Computed values

formula  symmetry  method  result
MgHfRh2Ga2  P-3m1  r2SCAN  interband imaginary permittivity ε″ at 0.5 eV 82; interband imaginary permittivity ε″ at 0.75 eV 33; interband imaginary permittivity ε″ at 1 eV 26; interband imaginary permittivity ε″ at 1.25 eV 21; interband imaginary permittivity ε″ at 1.5 eV 17; interband imaginary permittivity ε″ at 2 eV 15
LaMoPO  P4/nmm  r2SCAN  interband imaginary permittivity ε″ at 3 eV 16; interband imaginary permittivity ε″ at 5 eV 9.0
CaLaPtSi3  Fmmm  r2SCAN  interband imaginary permittivity ε″ at 0.5 eV 29; interband imaginary permittivity ε″ at 0.75 eV 32; interband imaginary permittivity ε″ at 1 eV 20; interband imaginary permittivity ε″ at 1.25 eV 16; interband imaginary permittivity ε″ at 1.5 eV 17; interband imaginary permittivity ε″ at 2 eV 21
TiVCAs  P6_3mc  r2SCAN  interband imaginary permittivity ε″ at 0.5 eV 66; interband imaginary permittivity ε″ at 0.75 eV 52; interband imaginary permittivity ε″ at 1 eV 44; interband imaginary permittivity ε″ at 1.25 eV 37; interband imaginary permittivity ε″ at 1.5 eV 27; interband imaginary permittivity ε″ at 2 eV 21
Sc2MgCu3  P-3m1  r2SCAN  interband imaginary permittivity ε″ at 0.5 eV 117; interband imaginary permittivity ε″ at 0.75 eV 37; interband imaginary permittivity ε″ at 1 eV 16; interband imaginary permittivity ε″ at 1.25 eV 11; interband imaginary permittivity ε″ at 1.5 eV 8.9; interband imaginary permittivity ε″ at 2 eV 7.1
MoNi2B4  Immm  r2SCAN  interband imaginary permittivity ε″ at 3 eV 15; interband imaginary permittivity ε″ at 5 eV 11
La5ZnSe4  I4/mmm  r2SCAN+rVV10  interband imaginary permittivity ε″ at 3 eV 3.7; interband imaginary permittivity ε″ at 5 eV 6.4
MnFe5  Cmmm  r2SCAN  interband imaginary permittivity ε″ at 3 eV 15; interband imaginary permittivity ε″ at 5 eV 6.3
Ti2Rh5Al  Pbam  r2SCAN  interband imaginary permittivity ε″ at 0.5 eV 63; interband imaginary permittivity ε″ at 0.75 eV 42; interband imaginary permittivity ε″ at 1 eV 32; interband imaginary permittivity ε″ at 1.25 eV 28; interband imaginary permittivity ε″ at 1.5 eV 27; interband imaginary permittivity ε″ at 2 eV 35
BaSrGa2Al2  P4mm  r2SCAN  interband imaginary permittivity ε″ at 0.5 eV 14; interband imaginary permittivity ε″ at 0.75 eV 12; interband imaginary permittivity ε″ at 1 eV 16; interband imaginary permittivity ε″ at 1.25 eV 21; interband imaginary permittivity ε″ at 1.5 eV 22; interband imaginary permittivity ε″ at 2 eV 31
Fe5Sn  P-3m1  r2SCAN  interband imaginary permittivity ε″ at 0.5 eV 48; interband imaginary permittivity ε″ at 0.75 eV 40; interband imaginary permittivity ε″ at 1 eV 33; interband imaginary permittivity ε″ at 1.25 eV 24; interband imaginary permittivity ε″ at 1.5 eV 23; interband imaginary permittivity ε″ at 2 eV 15
ScPd9Ga2  P4/mmm  r2SCAN  interband imaginary permittivity ε″ at 3 eV 13; interband imaginary permittivity ε″ at 5 eV 6.2
C8H7Cl4N2O2  P2_1/m  r2SCAN+rVV10  interband imaginary permittivity ε″ at 0.5 eV 0.00; interband imaginary permittivity ε″ at 0.75 eV 0.00; interband imaginary permittivity ε″ at 1 eV 0.00; interband imaginary permittivity ε″ at 1.25 eV 0.00; interband imaginary permittivity ε″ at 1.5 eV 0.00; interband imaginary permittivity ε″ at 2 eV 0.01
Pd4AgB  Immm  r2SCAN  interband imaginary permittivity ε″ at 3 eV 9.7; interband imaginary permittivity ε″ at 5 eV 4.7
BaPdZn3  Cmcm  r2SCAN  interband imaginary permittivity ε″ at 3 eV 8.7; interband imaginary permittivity ε″ at 5 eV 4.7
Zr2V3Mn  R-3m  r2SCAN  interband imaginary permittivity ε″ at 3 eV 17; interband imaginary permittivity ε″ at 5 eV 10
La5SbSe4  I4/mmm  r2SCAN+rVV10  interband imaginary permittivity ε″ at 0.5 eV 20; interband imaginary permittivity ε″ at 0.75 eV 5.3; interband imaginary permittivity ε″ at 1 eV 3.0; interband imaginary permittivity ε″ at 1.25 eV 2.3; interband imaginary permittivity ε″ at 1.5 eV 2.6; interband imaginary permittivity ε″ at 2 eV 3.6
LaSi3  P6_3/mmc  r2SCAN  interband imaginary permittivity ε″ at 3 eV 16; interband imaginary permittivity ε″ at 5 eV 8.5
AgAu3Al2  C2/m  r2SCAN  interband imaginary permittivity ε″ at 3 eV 11; interband imaginary permittivity ε″ at 5 eV 4.4
CaIr3Si2  Imma  r2SCAN  interband imaginary permittivity ε″ at 3 eV 12; interband imaginary permittivity ε″ at 5 eV 6.1
Pr3Pt3Sb4  I-43d  r2SCAN  interband imaginary permittivity ε″ at 3 eV 15; interband imaginary permittivity ε″ at 5 eV 8.6
IrZn2  P4/mmm  r2SCAN  interband imaginary permittivity ε″ at 3 eV 3.3; interband imaginary permittivity ε″ at 5 eV 11
HfRu6Ga5  Cmmm  r2SCAN  interband imaginary permittivity ε″ at 3 eV 14; interband imaginary permittivity ε″ at 5 eV 9.3
Ba2NiPaO6  Fm-3m  r2SCAN+U  interband imaginary permittivity ε″ at 0.5 eV 11; interband imaginary permittivity ε″ at 0.75 eV 3.6; interband imaginary permittivity ε″ at 1 eV 1.2; interband imaginary permittivity ε″ at 1.25 eV 1.2; interband imaginary permittivity ε″ at 1.5 eV 0.92; interband imaginary permittivity ε″ at 2 eV 0.24